According to LAK on r2SCAN+rVV10 geometries, 2H-MoTe2 (P63/mmc) with S on 2.08% of the Te sites (5.4×10²⁰ cm⁻³) (bulk layered crystal, periodic array of neutral dopants, at the undoped r2SCAN+rVV10 lattice, no spin-orbit coupling) (remark: the same calculation in HSE06 missed its lab check) has a calculated bandgap shift upon doping, measured between the host-like band edges of -0.011 eV.

According to TASK, N on O's site with added H near the interface of amorphous Al2O3 on β-Ga2O3(-201) (β-Ga2O3, d = 3.3 Å from interface 1) (remark: one site in one model; the same calculation in HSE06 missed its lab check) has a Fermi-level position of the +2/0 charge-state crossover above the β-Ga2O3 VBM of 0.23 eV.

According to r2SCAN, F migration by the interstitial mechanism in Ti2CN in I41/amd (at rest F takes a site of N and pushes that atom out) (remark: not checked against measurements; the lowest interstitial has a host atom off its site, which may take a high barrier to reach; in the undisturbed crystal it would dissolve less, bind to vacancies much more strongly and perhaps move faster; reaching this path from the most stable site may cost more) has a migration barrier for 3D diffusion without ZPE correction of 2.10 eV and a ZPE-corrected migration barrier for 3D diffusion of 2.10 eV.

At the HSE06 ΔSCF on r2SCAN+rVV10 geometries level, a C atom (in C8H17N2Ni; bonded to H, N and 2 C; C-N 1.47 Å, C-C 1.52 to 1.53 Å) of the adsorbed product of the step O-H* + Ni(iPr-amd)2 → O-Ni(iPr-amd)* + HiPr-amd (iPr-amd = N,N'-diisopropylacetamidinato) on α-cristobalite SiO2(101) with 4.9 single silanols per nm² (coverage 0.61 per nm²) (remark: its lab check passed, but had no case like this; the product may have lower forms) shows a BE(C 1s) relative to E_vac of the surface prior to adsorption (single-line experimental calibration) of 291.39 eV.

According to HISS, C replacing O, plus added H, near the interface of an amorphous HfO2 layer on amorphous In3GaZn2O8 (6.4 Å into the a-In3GaZn2O8 from interface 2) (remark: one site in one model; one charge is only metastable; the passivant doesn't stay bonded at the defect; includes a wider rearrangement of the stack; the same calculation in HSE06 missed its lab check) has a +7/+6 CTL referenced to the VBM of amorphous In3GaZn2O8 of 4.42 eV and a +5/+4 CTL referenced to the VBM of amorphous In3GaZn2O8 of 4.92 eV.

According to PBEsol ΔSCF on r2SCAN+rVV10 geometries, a surface N atom (bonded to 2 H and 2 Si; donating an H bond to N, donating an H bond to O, donating an H bond to S; 2.1 Å below the adsorbate-free surface's top heavy atom) beside reacted MeSO3H (split into CH3O3S (with no bond to the surface) and H (on N)) on amorphous Si2N2O slab with 1.7 NH2/nm², 3.4 OH/nm² and 3.4 NH/nm² on its surface (coverage 0.85 × 10¹⁴ cm⁻²) (remark: its lab check passed, but had no case like this; one small patch, and a learned potential made the glass; the surface is metastable, as it has a lower form; other products may be lower) has a BE(N 1s) relative to E_vac of the surface prior to adsorption (single-line experimental calibration) of 404.25 eV and a N 1s binding energy shift relative to the substrate peak of 1.96 eV.

At the HSE06-D3(BJ)//r2SCAN+rVV10 level, the etch reaction SnF4(s) + 4 CH3COOH(g) → Sn(CH3COO)4(g) + 4 HF(g) of bulk SnF4 in I4/mmm (remark: only r2SCAN+rVV10 has a lab check's verdict) shows a ΔE_rxn per atom removed (overall reaction) of 1.26 eV.

According to r2SCAN on HSE06 geometries, Sc on Zr's site next to Sc on Zr's site in monoclinic ZrO2 in P21/c (charge -1, spin 1/2, about C1 symmetry, nucleus: O with 2 Zr at 2.02 to 2.13 Å and 1 Sc at 2.06 Å, 2.79 Å from the atom with the most spin) (remark: this charge is never the stable one; in a test radical the isotropic part was over 25% off the all-electron value) has an a_iso(¹⁷O) of -7.19 MHz and an anisotropic ¹⁷O hyperfine coupling constant b (A∥ = a + 2b) of -6.46 MHz.

At the r2SCAN on HSE06 geometries level, C on O's site next to Si on Hf's site in HfZrO4 in Pc (polar orthorhombic phase, Hf and Zr in alternate (001) planes, charge +1, spin 1/2, on the O site with 2 Hf and 1 Zr at a mean 2.11 Å, about C1 symmetry, nucleus: Zr with 7 O at 2.09 to 2.26 Å, 3.12 Å from the atom with the most spin) (remark: the isotropic part lacks core polarization; in a test radical the isotropic part was over 25% off the all-electron value) shows an axial hyperfine parameter b of ⁹¹Zr (defined by A∥ = a + 2b) of -1.60 MHz.

According to r2SCAN with semicore states, a Zn atom (bonded to 5 O at 1.95 to 2.34 Å) in amorphous In-Ga-Zn-O (In:Ga:Zn = 3:1:1) (undefected host, quenched structure no. 6) (remark: such values missed their lab check; a learned potential made the glass) has a QCC C_Q for Zn-67 of 22.9 MHz.

At the PBEsol ΔSCF on HSE06 geometries level, an N atom (bonded to 2 Si at 1.64 to 1.66 Å with an angle of 152°; 0.0 Å from the defect's centre; 3.5 Å into the amorphous Si3N4 from the interface at the N face (000-1) of Al0.25Ga0.75N) at an N dangling bond (backed by two Si) (charge -1; 3.5 Å into the amorphous Si3N4 from the interface at the N face (000-1) of Al0.25Ga0.75N) in a stack of Si3N4/Al0.25Ga0.75N (polar faces) (remark: atoms' shifts narrowly missed their lab check; one small model of the interface) shows an EB(N 1s, with defect) − EB(N 1s, same atom without defect) of -2.38 eV, an initial-state contribution to the N 1s core-level shift relative to the same atom without the defect of -2.00 eV and a final-state (screening) contribution to the N 1s binding energy shift relative to the same atom in the defect-free structure of -0.38 eV.

According to r2SCAN+rVV10, the reaction AsCl3(g) → AsCl2* + Cl* (dissociative adsorption) at neighbouring atoms of two dimers in one row (bare Si and bare Si) on Si(001)-(2×1) with all other surface sites capped by H (2.36 nm² simulation cell) has a change in zero-point energy on adsorption, before reaction of 0.01 eV and a ΔZPE of reaction (separated reactants → product) of 0.04 eV.

According to r2SCAN ΔSCF on HSE06 geometries, an In atom (bonded to 5 O at 2.11 to 2.38 Å; 4.4 Å from the defect's centre; 0.7 Å into the amorphous Al2O3 from the interface) at an O vacancy with added H (charge +3; 3.4 Å into the amorphous Al2O3 from the interface) in a stack of amorphous Al2O3 film on amorphous InGaZnO4 (remark: atoms' shifts narrowly missed their lab check; one small model of the interface; includes a wider rearrangement of the stack; atoms move off their sites; the passivant doesn't stay bonded at the defect; the band offset between the layers probably has the wrong sign) has an In 3d core-level shift with respect to the mean binding energy in the interior of a-InGaZnO4 without the defect of 0.89 eV.

According to HSE06, a Si-site vacancy with H added, near the interface of SiO2 on the polar faces of 4H-SiC (distance from interface 1 0.7 Å, within 4H-SiC, (0001) Si-face in contact with SiO2) (remark: one site in one model; the passivant doesn't stay bonded at the defect; the defect moves or rebonds away from this site; its depth differs with its charge) has a net spin magnetic moment in charge state +3 of 0.00 Bohr magnetons, a shortest bond distance from the H atom, to a neighbouring O, charge state +3 of 0.973 Å and a net atomic charge on the H atom from IAO population analysis, charge state +3 of 0.41 e.

At the RPBE on r2SCAN geometries level, substitutional rhodium on the carbon site in AlCV2 in P63/mmc (remark: not checked against measurements) shows a solution energy of Rh relative to bulk Rh and diamond of 4.87 eV.

At the level of a collision-limit estimate on ωB97M(2)//PBE0-D3(BJ), the gas-phase reaction WEtCl5 → WCl5 + Et (remark: not checked against measurements; spin-orbit coupling is treated only roughly) shows a log10 of the upper limit to the high-pressure-limit rate constant (s⁻¹) at 400 °C of 11.9.

According to HSE06 on r2SCAN+rVV10 geometries, a Pca2_1 HfO2 (010) slab in vacuum (6 cation layers) (polar axis along c, 1 O replaced by NH on each surface per 26 Å² cell) (remark: not checked against measurements; the bare film is only metastable; sensitive to the arrangement of H) has a ΔIP vs. bare film (bulk VBM reference, mean of both surfaces) of -0.85 eV.

At the PBE0-D3(BJ)//ωB97X-D3(BJ) level, the gas-phase dissociative electron attachment e⁻ + WCl5(NHtBu) → WCl5⁻ + NHtBu (remark: not checked against measurements) shows a thermochemical threshold at 0 K of -1.14 eV.

At the r2SCAN level, a Zn atom (with a share of the trapped electrons; neighbours O at 1.85 and 2.19 Å; nearest metal Ga at 2.41 Å; 3.82 Å from the defect) at interstitial H (charge -1; as a hydroxyl; nearest metals Zn at 2.4 Å, Ga at 2.5 Å, Ga at 2.6 Å, Zn at 2.7 Å and Ga at 3.0 Å) in amorphous Ga-Zn-O with Ga:Zn = 1:1 (remark: such values missed their lab check; a learned potential made the glass; metals trap two of the electrons; includes a lasting rearrangement of the glass) shows a QCC C_Q for Zn-67 of -44.6 MHz and an asymmetry parameter η of the electric field gradient tensor of 0.81.

According to PBEsol on HSE06 geometries, F on O's site next to Hf on Y's site in cubic Y2O3 in Ia-3 (charge -1, spin 1/2, on the Y site with 6 O at a mean 2.28 Å, about C1 symmetry, nucleus: F with 3 Y at 2.26 to 2.38 Å, part of the defect, 2.32 Å from the atom with the most spin) (remark: in a test radical the isotropic part was over 25% off the all-electron value) has a Fermi contact hyperfine constant for ¹⁹F of 12.0 MHz and a ¹⁹F dipolar hyperfine coupling T (A∥ = A_iso + 2T) of 2.61 MHz.

According to r2SCAN+rVV10, vacancy-compensated N-doped ZrO2 (monoclinic, P21/c) with 3.12% N on anion sites and 1.56% vacancies on O sites (lattice-matched to the (111) plane of the polar phase at -2% biaxial strain, in its own lowest-energy orientation, Zr32O61N2 supercell) (remark: the monoclinic phase is strongly distorted) has an average bond length of N of 2.132 Å.

According to ωB97X-D3(BJ), the gas-phase oxidative addition Mo(EtCp)2 + HI → MoH(EtCp)2I has an I···H distance for the cleaved bond in the product of 2.90 Å, a Mayer bond order of the broken I-H bond in the product of 0.00, an interatomic distance R(Mo-I) of the newly created bond in the product of 2.78 Å, a MBO(Mo–I) for the new bond in the product of 0.86, an interatomic distance R(Mo-H) of the newly created bond in the product of 1.65 Å and a MBO(Mo–H) for the new bond in the product of 0.83.

According to r2SCAN+rVV10//rev-vdW-DF2, HCl adsorbed on a silicon-terminated Mo3Si(110) slab precovered with 11.8 oxygen atoms per nm² (periodic surface cell of 1.35 square nanometres) (remark: the same calculation in rev-vdW-DF2 missed its lab check on clean surfaces; the surface itself rearranges; an adsorbed state may be short-lived; the layer has a lower arrangement that the search missed) has an adsorption energy E_ads (negative = bound) of -0.50 eV and a coverage-induced change in adsorption energy from the clean surface (positive if weaker) of -0.18 eV.

At the r2SCAN+rVV10 with HSE06 band edges level, substitutional lead on the bismuth site in α-Bi2Se3 (remark: this method missed its lab check) shows a maximum stable charge state of 0.00 e and a lowest charge state that is stable of -1 e.